Computed values

crystal  space group  method  lattice constant a [Å]  lattice constant c [Å]  density [g/cm³]  mean distance to the nearest neighbour [Å]  shortest distance from Te to its first shell of neighbours [Å]  longest distance from Te to its first shell of neighbours [Å]
TiSTe  P3m1  r2SCAN+D3(BJ)  3.582  18.91  4.918  2.529  2.784  2.786